{"compound": "PtSnS₂Se₂", "space_group": "P2/m", "method": "vdW-DF", "computed direct gap E_g,dir [eV]": 1.195}
{"compound": "HfPt3S3Se5", "space_group": "Pm", "system": "sheet, 1 layer", "method": "HSE06", "computed direct gap E_g,dir [eV]": 1.671}